Calculated properties

Calculations on the (110) face of stishovite (silica) (d_slab = 8.9 Å) with r²SCAN yield an E_vac − E_VBM of 8.07 eV. Experimentally, SiO2 (amorphous) has an ionisation energy of 9.4 eV. With LDA, we obtain for the (11-20) face of hexagonal delafossite YCuO2 (d_slab = 8.8 Å) an E_vac − E_VBM of 4.18 eV. With HSE, we obtain for the (001) face of Pb3 Se1 Te2 (Immm) (d_slab = 20.1 Å) an E_vac − E_VBM of 4.91 eV. With r²SCAN, we obtain for the (010) surface of BeCdSe2 (Pmc21) (7.0 Å film) an E_vac − E_VBM of 5.77 eV. Calculations on the (110) surface of Rb2SiF6 (Fm-3m) (5.9 Å film) with GGA-PBEsol yield an E_vac − E_VBM of 8.03 eV. Calculations on the (100) surface of Mg2Zn3S5 (Imm2) (5.8 Å film) with r²SCAN yield an E_vac − E_VBM of 6.30 eV. Calculations on the (10-10) surface of FrSnAs (P63mc) (3.7 Å film) with r²SCAN yield an E_vac − E_VBM of 3.54 eV. Calculations on the (11-20) surface of SrCuO6I (P312) (5.1 Å film) with GGA-PBEsol yield an E_vac − E_VBM of 6.13 eV. With PBEsol+D3, we obtain for the (010) face of orthorhombic silver indium selenide (d_slab = 17.1 Å) an E_vac − E_VBM of 5.47 eV. With HISS, we obtain for the (100) face of Au2 Se4 Si1 Sr1 (I222) (d_slab = 16.4 Å) an E_vac − E_VBM of 5.86 eV. Calculations on the (10-10) face of Al2 O6 Pb1 Zr1 (P-3m1) (d_slab = 9.0 Å) with HSEsol yield an E_vac − E_VBM of 5.76 eV. With HISS, we obtain for a Cl-on-F substitution (Cl_{F}) in a sheet of Ac1 Br1 F1 I1 (sublattice concentration 1/9) an E_vac − E_VBM of 7.90 eV. With HISS+SOC, we obtain for the (010) face of Cd1 Cl1 O2 Sb1 (P21/m) (d_slab = 10.0 Å) an E_vac − E_VBM of 6.78 eV. With N12, we obtain for a nanosheet of Ga1 In1 Se3 (Cmc21) (2L) an E_vac − E_VBM of 5.85 eV. With HLE17, we obtain for a nanosheet of Cl3 I1 N1 V1 (P-1) (number of layers: 1) an E_vac − E_VBM of 8.30 eV. With GGA-PBEsol, we obtain for the (11-20) face of Ga1 In1 P2 (P3m1) (d_slab = 6.0 Å) an E_vac − E_VBM of 5.54 eV.